First-principles data

PtScAs in #216 by r2SCAN meta-GGA -> speed of sound (longitudinal, polycrystalline) 4.653 km/s, isotropic aggregate V<sub>S</sub> 2.345 km/s, Debye temperature derived from elastic moduli 292.0 K
ZnCdMg<sub>2</sub>Se<sub>2</sub>S<sub>2</sub> in #38 by DFT (PBEsol) -> speed of sound (longitudinal, polycrystalline) 4.571 km/s, isotropic aggregate V<sub>S</sub> 2.188 km/s, Debye temperature derived from elastic moduli 254.4 K
Ir<sub>2</sub>EuBaGe<sub>6</sub> in #38 by DFT (PBEsol) -> speed of sound (longitudinal, polycrystalline) 4.211 km/s, isotropic aggregate V<sub>S</sub> 2.299 km/s, Debye temperature derived from elastic moduli 281.2 K
Ag3AsSe4 in P-43m by HISS -> speed of sound (longitudinal, polycrystalline) 3.322 km/s, isotropic aggregate V<sub>S</sub> 1.473 km/s, Debye temperature derived from elastic moduli 166.3 K